DFT results

We ran transition-state theory on optB88-vdW//r2SCAN+rVV10 on the reaction O-H* + Ru(EtCp)2 → O-Ru(EtCp)* + EtCpH (Ru(EtCp)2 = bis(ethylcyclopentadienyl)ruthenium) at a full inhibitor layer of methanesulfonic acid (bound by MeSO3H + OH* → CH3SO3* + H2O; 3.4 per nm²), less one molecule per cell, on amorphous SiO2 with 4.1 OH per nm² (1.45 nm² cell, gas at 10 Pa) (remark: not checked against measurements; from a constrained structure, not a true saddle; one patch of a glass that a learned potential made; the slab has a lower form; with estimated vibrations) and found that its log₁₀ of the net reaction rate per surface site (s⁻¹) at 150 °C, side reactions ignored is -23.9, its log₁₀ of the net reaction rate per surface site (s⁻¹) at 250 °C, side reactions ignored is -20.0 and its log₁₀ of the net reaction rate per surface site (s⁻¹) at 350 °C, side reactions ignored is -17.3.